Calculated properties

With r2SCAN+rVV10, we obtain for single Au atom on suspended monolayer h-BN with a B monovacancy, 4% biaxial tension applied (at the site where it adsorbs) a Bader charge of Au of 0.73 e, a Hirshfeld moment of Au of 0.79 μB, a net spin moment of 2 μB and a shortest Au-N distance of 2.02 Å.
Calculations on interstitial Au in amorphous W2N (optimized from starting points in the largest free-volume pockets, avg. over sites) with DFT-r2SCAN (remark: a learned potential made the glass) yield a Bader charge of Au (at the easiest hop's saddle) of -0.79 e, a Bader volume of Au (at the easiest hop's saddle) of 20.8 Å³, a magnetic moment of Au (at the easiest hop's saddle) of 0.0 μB and a distance from Au to its nearest atom (at the easiest hop's saddle) of 2.39 Å.
Calculations on Au substituting for Mo at the unstable stacking fault for 1/2[1-11] slip on (110) in Mo in #229 with DFT-r2SCAN yield a Bader charge of Au (on the site nearest the fault plane) of -1.13 e, a distance from Au to its nearest atom (on the site nearest the fault plane) of 2.766 Å, a Bader charge of Au (far from the fault) of -1.15 e, a distance from Au to its nearest atom (far from the fault) of 2.797 Å and a relaxation volume (far from the fault) of 1.5 Å³.